r2SCAN+rVV10 gives the (010) surface plane of barium aluminum selenide (Ba3Al2Se6) (space group C2/c) (top layer Ba, then 2 Se, from the bulk band edges) an electron affinity of 1.0 eV.
HSE06 hybrid DFT gives the (100) surface plane of silicon ditelluride (space group Ibam) (top layer Te, then Si, from the bulk band edges) an electron affinity of 4.6 eV.
HSE06 hybrid DFT predicts that the (10-10) surface plane of cesium technetium fluoride (Cs2TcF6) (space group P-3m1) (top layer Cs, then F, from the bulk band edges) has an electron affinity of 1.7 eV.
r2SCAN+U predicts that the (100) surface of Sr2Mn2O5 (space group Pbam) (ending in O (out of SrO) over Mn, Sr (out of SrO) and O, from the bulk band edges) has an electron affinity of 2.3 eV.
r2SCAN meta-GGA gives the (102) surface plane of Bi2EuO4I (space group P4/mmm) (top layer O, then O and EuBi2I, from the bulk band edges) an electron affinity of 5.3 eV.
HSE06 hybrid DFT predicts that the (010) surface of orthorhombic CsCaI3 (space group Pnma) (ending in I over Ca, from the bulk band edges) has an electron affinity of 1.7 eV.
r2SCAN+rVV10 gives the (110) surface of BaAgAsS3 (space group C2/m) (ending in BaAgS over S, from the bulk band edges) an electron affinity of 3.7 eV.
r2SCAN meta-GGA gives the (010) surface plane of zinc beryllium selenide (ZnBeSe2) (space group Pna21) (top layer Se, then ZnBe, pattern: 2 of 2 that end so, from the bulk band edges) an electron affinity of 2.8 eV.
r2SCAN meta-GGA gives the (010) surface of SrAl2S4 (space group Fddd) (ending in S over Al, from the bulk band edges) an electron affinity of 3.1 eV.
HSE06 hybrid DFT predicts that the (110) surface plane of calcium titanium oxide (Ca2Ti3O8) (space group C2/m) (top layer O, then O and CaTi, from the bulk band edges) has an electron affinity of 2.7 eV.
r2SCAN meta-GGA predicts that the (101) surface plane of T-yttrium tantalate (top layer O, then Y, from the bulk band edges) has an electron affinity of 0.8 eV.
HSE06 hybrid DFT predicts that the (101) surface plane of chalcopyrite In0.5Ga0.5Sb (top layer a half layer of Sb, then In, from the bulk band edges) has an electron affinity of 4.0 eV.